SrMg2Bi2 (I4/mmm), -1% biaxial strain in the (001) plane by DFT-HSE06 → lattice constant a 4.516 Å, lattice constant c 14.97 Å, density 6.027 g/cm³, mean distance to the nearest neighbour 3.094 Å, shortest distance from Sr to its first shell of neighbours 3.693 Å, longest distance from Sr to its first shell of neighbours 3.693 Å